Simulation summary

rhombohedral BaCa₂La (space group R3m) was studied in r2SCAN, where its interband part of Im ε(ω) at a photon energy of 3 eV equals 4.2 and its interband part of Im ε(ω) at a photon energy of 5 eV equals 2.2.